Calculated properties

crystal & space group & theory & remark & result \\
\hline
AlPOTe2Se & No. 1 & DFT (r2SCAN) & - & mean Te–neighbor distance (2 nearest neighbors) 2.541 Å \\
NbTeS4 & No. 12 & r2SCAN+D3(BJ) & doubtful: two programs disagree under rVV10 & mean Te–neighbor distance (2 nearest neighbors) 2.628 Å \\
PoTeSe4 & No. 5 & r2SCAN+D3(BJ) & - & mean Te–neighbor distance (2 nearest neighbors) 2.644 Å; mean Po–neighbor distance (2 nearest neighbors) 2.741 Å \\
Ga2Te3 & No. 9 & hybrid DFT (HSE06) & - & mean Te–neighbor distance (2 nearest neighbors) 2.636 Å \\
Ba2Bi2O2Te3 & No. 12 & hybrid DFT (HSE06) & - & mean Te–neighbor distance (2 nearest neighbors) 3.124 Å \\
Ba2La2Cu2S4TeSe & No. 38 & hybrid DFT (HSE06) & - & mean Te–neighbor distance (2 nearest neighbors) 2.643 Å \\
Ga3AlSeTeS4 & No. 8 & DFT (r2SCAN) & - & mean Te–neighbor distance (2 nearest neighbors) 2.516 Å; mean S–neighbor distance (2 nearest neighbors) 2.326 Å \\